First-principles data

Within DFT-PBEsol, In2AsP (P-4m2) (+2.4% biaxial strain in the (001) plane) is found to have a lowest optical phonon at the zone centre (negative if imaginary) of 58.19 cm⁻¹. Within SevenNet-0 (machine-learned potential), Ga6P5As (P-4m2) is found to have an energy of formation of -0.41 eV per atom. Within DFT-PBEsol, Fe2SnSi (P-6m2) (at 3 GPa) is found to have a change in volume of -1.771 %. Within DFT-PBEsol, ordered Sc0.4In0.4Ga0.2N (R3m) (+1% biaxial strain in (0001), no Poisson relaxation) is found to have an energy relative to the unstrained cell of 3.378 meV/atom and a mean in-plane stress, positive in tension of 4.788 GPa.